First-principles data

Zr4RhCu (space group I422) / r²SCAN / formation energy -0.36 eV/atom
KNa(NO3)2 (space group R-3) / r²SCAN / volume 14.2 Å³/atom
TlAgCd2Se4 (space group I-42m) / GGA-PBEsol / density 6.26 g/cm³ / states at Fermi level 0.00 per eV per atom
ZrRhSb (space group F-43m) / r²SCAN / density 8.39 g/cm³ / energy above competing phases -372 meV/atom / cohesive energy 5.68 eV/atom
cubic LiI / HSE / formation energy -1.33 eV/atom; vs expt.: formation enthalpy = -64.6 kcal/mol (NaCl type, 298 K)
L10 TiGa (space group P4/mmm) / GGA-PBE / formation energy -0.47 eV/atom
LiAlSi2O6 (space group P21212) / r²SCAN / formation energy -3.03 eV/atom; vs expt.: LiAlSi2O6 (spodumene, C2/c): formation enthalpy = -3053.5 kJ/mol (298.15 K)
BaCaSi (space group Pnma) / r²SCAN+rVV10 / density 3.49 g/cm³ / energy above competing phases -38 meV/atom / cohesive energy 3.64 eV/atom
antifluorite Ca2Sn, start: HSE06 / GW (G₀W₀@HSE06) / computed band gap 1.37 eV; vs expt.: Ca2Sn (Pnma): band gap = 0.9 eV (298 K)
NbBeGe (space group Pnma) / r²SCAN / bulk modulus 164 GPa
AgO2 (space group Pa-3) / GGA-PBE / shear modulus 16 GPa / Young's modulus 45 GPa
PbNbSe2 (space group P-6m2) / r²SCAN / density 7.72 g/cm³ / energy above competing phases -12 meV/atom / cohesive energy 4.41 eV/atom / states at Fermi level 0.46 per eV per atom